Computed values

r2SCAN meta-GGA predicts that F at the Σ5 (310)[001] symmetric tilt grain boundary in fcc Rh (interstitial, 1.09 solute atoms per nm²) has a shortest F–Rh interatomic distance of 2.07 Å, a Q_Bader of solute F of -0.69 e and a grain boundary expansion relative to the clean boundary, measured along the boundary normal of 0.08 Å.